Computed values

- CoPdNi2 (100) (#119), film 7.1 angstroms in thickness: PBEsol+DMFT largest screened d-shell local moment in the paramagnetic phase 1.799 μB, largest instantaneous d-shell moment m_inst 1.936 μB
- MgNiIn5 (#123): PBEsol+DMFT largest screened d-shell local moment in the paramagnetic phase 0.050 μB, largest instantaneous d-shell moment m_inst 0.947 μB
- Cr3Ir (#223): PBEsol+DMFT largest screened d-shell local moment in the paramagnetic phase 0.452 μB, largest instantaneous d-shell moment m_inst 2.053 μB, quasiparticle mass enhancement 1.428
- V2Fe3NiZn6 (#107): PBEsol+DMFT largest screened d-shell local moment in the paramagnetic phase 2.133 μB, largest instantaneous d-shell moment m_inst 2.454 μB